clean (0001) facet of Ru, reaction HfCp(NMe2)3 → C11H22HfN3* + H* (by C-H scission; HfCp(NMe2)3 = (cyclopentadienyl)tris(dimethylamido)hafnium) at a full inhibitor layer of ethanol (bound by EtOH → C2H5O* + ½ H2; 5.7 per nm²), 1.57 nm² periodic slab, gas held at 10 Pa; transition-state theory on optB88-vdW//r2SCAN+rVV10 (remark: not checked against measurements; a product has no bond to the surface, and might desorb; an unconfirmed saddle; the inhibitors move aside, over an unknown barrier; with estimated vibrations); log10(k$_{rev}$/s⁻¹) at 250 °C: 10.7
amorphous InGaZnO4, O atom (bonded to 1 In and 3 Ga; 3.44 Å from the defect) at interstitial H (charge -1; as a hydroxyl; nearest metals Ga at 2.3 Å, Ga at 2.4 Å, Ga at 2.7 Å, Zn at 2.7 Å and Zn at 2.7 Å); HSE06 on r2SCAN geometries (remark: such values missed their lab check; a learned potential made the glass; the structure isn't a minimum in HSE06; it may ionize in a larger cell; metals trap two of the electrons, and in HSE06 such forms are almost never as stable as charge +1; includes a lasting rearrangement of the glass); C_Q(¹⁷O): -3.90 MHz
clean TiN(100) surface, ordered monolayer of the carboxylic acid C13H10O2 (R-COOH → RCOO* + ½ H2, R = biphenyl-4-yl), molecules packed at 4.48 per nm², 2 to a cell; optB88-vdW on rev-vdW-DF2 geometries (remark: not checked against measurements); average reaction energy per adsorbate (uncoated surface and gas as reference, negative = favourable): -3.39 eV
the reaction NO* → N* + O* on Si-terminated TaSi2(10-12); r2SCAN+rVV10//rev-vdW-DF2 (remark: not checked against measurements; the surface itself rearranges); reaction energy for separately adsorbed reactants and products: -3.50 eV
amorphous SiN:H network in which H makes up 20% of the atoms (Si$_{44}$N$_{62}$H$_{26}$ cell), one HF molecule, at the minimum-energy site of one simulation cell, centre 1.92 Å from the closest atom of the guest-free glass, closest contact H···N = 1.45 Å; r2SCAN+rVV10 (remark: not checked against measurements; the glass is a bond-switching model; for the intact gas, which may also react with the glass); incorporation energy relative to the isolated gas species (negative if bound): -0.80 eV; zero-point energy (ZPE) contribution to the energy of solution: 0.04 eV
N dangling bond (backed by two Si) near the interface of SiO2 on Si3N4 (model 2), in the amorphous Si$_{3}$N$_{4}$, 5.1 Å away from interface 1; HISS (remark: one site in one model; the same calculation in HSE06 missed its lab check); effective correlation energy U for defect charge q = 0: 1.01 eV
aqueous equilibrium [WO3(OH)]⁻ + C2H5NO2 ⇌ [WO2(C2H4NO2)(OH)2]⁻, ligand, in any protonation state: glycinate; r2SCAN-D4/SMD//B3LYP-D4 with no outer waters (remark: not checked against measurements, and ωB97M-V/SMD's mean absolute error on binding constants is 8.1 log units); decadic logarithm of K$_{eq}$ at 25 °C: 2.5
interstitial O$_{2}$ molecule in amorphous In-Ga-Zn oxide (In:Ga:Zn = 1:3:6), site by a void, relaxed structure for q = 0: triplet O$_{2}$, zero metal coordination on each O; r2SCAN (remark: a learned potential made the glass; not checked against measurements, and a related check on crystals missed; one site in one model); (0/2−) charge transition level below the CBM: 0.31 eV; (0/−) charge transition level below the CBM: 0.20 eV; (−/2−) charge transition level below the CBM: 0.42 eV
organosilicate glass (SiCOH) with one methyl group to three Si (modelled as Si30C10O55H30), reaction Si-O + NH3 → Si-NH2 + H-O of one molecule with one Si-O bond, at one 1.63 Å bond picked for a low transition state, with the attacked Si bonded to 4 O, and the leaving O to 2 Si at an angle of 126° to the bond, in the product; r2SCAN+rVV10 (remark: the glass is a bond-switching model); r(Si_attacked–O_leaving): 2.83 Å; distance of the molecule's nitrogen atom from the attacked silicon atom: 1.73 Å; distance of the transferred hydrogen atom from the molecule's nitrogen atom: 1.58 Å; d(O_leaving–H_transferred): 1.01 Å
gaseous TeCl(NEtMe)⁺, doublet, cation of: chloro(ethylmethylamido)tellurium; ωB97X-D3(BJ) (remark: the ion is at best metastable); Hirshfeld charge on Te: 0.60 e; Hirshfeld charge on Cl: 0.01 e; net charge on the NEtMe moiety from Hirshfeld population analysis: 0.39 e; unpaired spin population on tellurium from Hirshfeld analysis: 0.45; unpaired spin population on chlorine from Hirshfeld analysis: 0.05; Hirshfeld spin population on the NEtMe ligand: 0.51
ring-opening step cyclo[C(CH$_{2}$CH$_{3}$)(O)CHCHCHCHCH]* -> CH$_{3}$CH$_{2}$C(O)CHCHCHCHCH* on the Mo(110) surface; r2SCAN+rVV10//rev-vdW-DF2 (remark: the same calculation in rev-vdW-DF2 missed its lab check); transition-state energy relative to the adsorbed reactant: 0.43 eV
the reactant complex of the gas-phase reaction MoCl5 + Si(OCH3)(OSiH3)3 → Mo(OSi(OSiH3)3)Cl4 + CH3Cl, doublet; second reactant: a molecular model of a methoxy group; surface modeled: silica; ωB97M-V//ωB97X-D3(BJ) (remark: not checked against measurements); 298 K enthalpy referenced to the isolated reactants: -66.0 kJ/mol
polar o-ZrO$_{2}$ co-doped with cation-site Nb (12.5%) and anion-site N (6.25%), zero stress, one Zr$_{28}$Nb$_{4}$O$_{60}$N$_{4}$ SQS supercell, coherent switching, oxygen moving across the cation planes, Pbcm pathway; LDA (remark: the same calculation in r2SCAN+rVV10 missed its lab check; real films switch at far lower fields); forward intrinsic coercive field (maximum-slope estimate from the switching path): 14.1 MV/cm; E$_{c}$ (intrinsic, max. path slope, backward): 14.5 MV/cm
O-deficient, La-doped monoclinic Hf$_{0.5}$Zr$_{0.5}$O$_{2}$ (P21/c), 6.25% of cation sites holding La and 1.56% of O sites empty for charge neutrality, coherent with the (001) plane of the polar phase at 0% biaxial strain, in its own most stable orientation, one SQS supercell (Hf$_{15}$Zr$_{15}$La$_{2}$O$_{63}$); LDA (remark: not checked against measurements); direction-averaged clamped-strain static permittivity: 19.0; static ε^S$_{33}$ in the film frame, long axis along the normal and twofold axis in the plane: 16.1; average high-frequency dielectric constant ε$_{∞}$: 5.15; lowest principal static dielectric constant at constant strain: 15.8; intermediate principal static dielectric constant (strain-clamped): 20.1; ε$_{max}$^S (static, largest principal value): 21.1
isolated neutral Ru–Os diatomic system, lowest electronic state found, head-on collision, vs. center-of-mass energy; scalar-relativistic r2SCAN (remark: not checked against measurements); minimum interatomic separation R$_{min}$ in a collision at 300 eV: 0.951 Å; minimum interatomic separation R$_{min}$ in a collision at 1000 eV: 0.725 Å; minimum interatomic separation R$_{min}$ in a collision at 3000 eV: 0.533 Å
amorphous SiO$_{2}$ with 4.1 OH groups/nm², C atom (in C6H16NSi; bonded to 3 H and Si; one of 2 alike) of the adsorbed product of the step O-H* + SiMe3(NEt2) → O-SiMe2(NEt2)* + CH4, coverage = 0.69/nm2; r2SCAN ΔSCF on r2SCAN+rVV10 geometries (remark: its lab check passed, but had no case like this; one small patch, and a learned potential made the glass; the surface is metastable, as it has a lower form; the product may have lower forms); binding energy E$_{b}$ of the carbon 1s level with respect to the vacuum level of the surface without adsorbates (calibrated to one measured line): 289.76 eV
an isolated pair of neutral Na and Xe atoms, lowest electronic state found, head-on collision, by centre-of-mass energy; scalar-relativistic PBE0 (remark: not checked against measurements); minimum interatomic separation R$_{min}$ in a collision at 1000 eV: 0.524 Å
gas-phase dissociation SiCl2(OMe) → SiCl2 + OCH3; B2GP-PLYP-D3(BJ)//ωB97X-D3(BJ) (remark: not checked against measurements); bond cleavage energy at 0 K: 3.10 eV
reaction Pt(MeCp)(CH3)3* + O* → Pt(MeCp)(CH2)(CH3)2* + OH* on Pt(111); harmonic transition-state theory on r2SCAN+rVV10//rev-vdW-DF2 (remark: the same calculation in rev-vdW-DF2 missed its lab check on barriers); log10 of the forward rate constant in s⁻¹ at 200 °C, per site at unit coverages: -3.3; log10 of the forward rate constant in s⁻¹ at 300 °C, per site at unit coverages: -0.5; log10 of the forward rate constant in s⁻¹ at 400 °C, per site at unit coverages: 1.5; common logarithm of the rate constant of the back reaction in s⁻¹ per site, at 300 °C and unit coverages: -13.5
electron-induced breakup of a free WH$_{3}$ molecule into structurally rearranged WH$_{2}$⁺, a neutral hydrogen atom and 2 outgoing electrons; PBE0-D3(BJ)//ωB97X-D3(BJ) (remark: not checked against measurements); thermochemical threshold at 0 K: 11.12 eV
[Fe(C$_{4}$H$_{3}$O$_{6}$)(H$_{2}$O)$_{3}$] dissolved in water, octahedral, sextet, ligand bound by 1 alcohol O and 2 carboxyl O, protonated at alcohol O; ligand, in any protonation state: L-tartrate; B3LYP-D4/C-PCM with no outer waters; largest harmonic vibrational wave number ν̃: 3824 cm^-1
clean (110) facet of W, bis(tert-butylimido)bis(dimethylamido)molybdenum adsorbed on a full inhibitor layer of acetic acid (bound by AcOH → C2H3O2* + ½ H2; 7.4 per nm²), cell footprint 1.48 nm²; r2SCAN+rVV10 (remark: not checked against measurements); energy of molecular adsorption, with negative values meaning bound: -0.69 eV
paired Al_Zr and V_O at the 180° DW on (100) in o-ZrO$_{2}$ (Pca2_1), with the tetragonal pattern reversed and the polar layers in register, charge +1, defect at (0, 0, 0) and (-0.25, -0.25, 0.25) of the non-polar parent's cell, 3-fold O site, one defect per 51 Å² of wall; HSE06 on r2SCAN+rVV10 geometries (remark: not checked against measurements; uncorrected for its images' field, which can attract the wall); absolute energy difference between the two domains: 0.013 eV
4H-SiC (#186), cobalt substituting for silicon, polytype 4H, Si h-site, defect charge -2, spin 2S = 3, no carrier-phonon scattering, N$_{def}$ = 1×10²⁰ cm⁻³; r2SCAN + T-matrix and Boltzmann transport (remark: this method missed its lab check on dopants that give free carriers; the defect's scattering is probably a little low; leaves out scattering by the defect's spin or reorientation); mean phonon-defect scattering rate τ⁻¹ at a frequency of 2 THz: 0.19 ns⁻¹; mean phonon-defect scattering rate τ⁻¹ at a frequency of 3 THz: 1.3 ns⁻¹; mean phonon-defect scattering rate τ⁻¹ at a frequency of 4 THz: 7.9 ns⁻¹; mean phonon-defect scattering rate τ⁻¹ at a frequency of 6 THz: 330 ns⁻¹; mean phonon-defect scattering rate τ⁻¹ at a frequency of 8 THz: 93 ns⁻¹; mean phonon-defect scattering rate τ⁻¹ at a frequency of 12 THz: 93 ns⁻¹
reaction Rh(EtCp)(chd)(g) → Rh(s) + chd(g) + 7/6 C6H6(g) + H2(g), chd: 1,3-cyclohexadiene; optB88-vdW//rev-vdW-DF2 (remark: this method missed its lab check, putting depositions too far uphill); reaction energy (electronic): 0.11 eV; Δ$_{r}$G at 200 °C, p$_{i}$ = 1 bar for every gas: -1.59 eV; Δ$_{r}$G at 300 °C, p$_{i}$ = 1 bar for every gas: -1.89 eV; Δ$_{r}$G at 400 °C, p$_{i}$ = 1 bar for every gas: -2.18 eV
polar orthorhombic Pca2₁ HfO$_{2}$ with an O vacancy at the 180° domain wall on (100), with the tetragonal pattern reversed and the polar layers in register, charge 0, defect at (0.25, 0.25, 0.25) of the non-polar parent's cell, 4-fold O site, one defect per 51 Å² of wall, wall moving with oxygen crossing the cation plane; HSE06 on r2SCAN+rVV10 geometries (remark: not checked against measurements); easier-direction activation barrier for a domain-wall step across the defect: 0.072 eV; barrier to the wall stepping through the defect in the less favourable direction: 0.227 eV; overall activation energy for the domain wall to cross the defect, easier direction: 0.227 eV; overall activation energy for the domain wall to cross the defect, harder direction: 0.228 eV; intrinsic domain-wall motion barrier (no defect) for the same wall area: 0.097 eV
NiSi (#62), freestanding [100]-oriented nanowire, 1.09 nm in diameter,, wire stoichiometry Ni$_{20}$Si$_{20}$, 40 atoms in the 1D unit cell; RPBE on rescaled r2SCAN geometries (remark: this method missed its lab check on elements' work functions; partly reconstructed from the ideal cut); WF: 4.58 eV
zinc substituting for hafnium near the interface of amorphous HfO$_{2}$ on amorphous In$_{3}$GaZn$_{2}$O$_{8}$, at a depth of 5.8 Å in amorphous HfO$_{2}$ from interface 2, 6-fold coordinated by O; TASK (remark: one site in one model; shallow levels aren't counted); equilibrium charge state for E$_{F}$ = E$_{VBM}$ of a-In$_{3}$GaZn$_{2}$O$_{8}$: 0.00 e; q(E$_{F}$ = E$_{CBM}$), a-In$_{3}$GaZn$_{2}$O$_{8}$: -2 e
MoP$_{2}$ (#36), crystal structure from r2SCAN, cell edges a, c, b in order of increasing length; r2SCAN + Boltzmann transport with a constant relaxation time (remark: this method missed its lab check on Hall coefficients for a constant mean free path; a component's sign depends on the scattering that is assumed; so anisotropic that a polycrystal's value can lie far from the mean); ordinary R$_{H}$ at 295 K (H ∥ a, low-field limit, negative if electron-like): -29.7 ×10⁻¹⁰ m³/C; low-field Hall coefficient R$_{0}$ for H ∥ b at T = 295 K: -8.03 ×10⁻¹⁰ m³/C; 295 K low-field ordinary Hall coefficient (B along c, electrons negative, holes positive): -29.6 ×10⁻¹⁰ m³/C; ordinary Hall coefficient R$_{0}$ in the weak-field limit at 295 K, averaged over directions (negative for electron-like carriers): -22.4 ×10⁻¹⁰ m³/C
gas-phase dissociation CuCl(py) → Cu(py) + Cl, py: pyridine; r2SCAN-D4//ωB97X-D3(BJ) (remark: not checked against measurements); bond cleavage energy at 0 K: 5.09 eV
S adsorbed on clean RuAl(110), coverage 8.0 nm⁻², reaction S(g) → S(surface), simulation cell with a 1.00 nm² cross-section parallel to the surface; RPBE//r2SCAN+rVV10 (remark: r2SCAN+rVV10 missed its lab check; r2SCAN+rVV10's magnetism here may be an artefact); cumulative average reaction energy up to this coverage, starting from zero: -4.52 eV
MgCl2(10-14), top Mg atom (originally bonded to 5 Cl) carrying 1 CH3 (the surface has 1 Cl fewer), 1.56 nm² cell; r2SCAN+rVV10; Bader partial charge on the magnesium atom: 1.73 e; Q$_{Bader}$(ligands, total): -0.81 e; outward shift of the Mg atom: -0.01 Å; shortest bond length between the Mg atom and the surface: 2.42 Å; number of surface bonds retained by the Mg atom: 4